Simulation summary

* clean W(110) surface, surface W atom (bonded to 10 W, and to Ta of the adsorbate; 0.1 Å below the adsorbate-free surface's top heavy atom) beside intact adsorbed TaCl5, θ = 0.88 nm⁻²: RPBE ΔSCF on r²SCAN+rVV10 geometries (remark: its lab check passed, but had no case like this; partly dissociated, with a bond stretched by over 18%; at best metastable, as a reacted form is lower) W 4f7/2 binding energy (referenced to the Fermi level, calibrated to one measured line) 30.80 eV, XPS chemical shift of W 4f7/2 from the substrate component -0.59 eV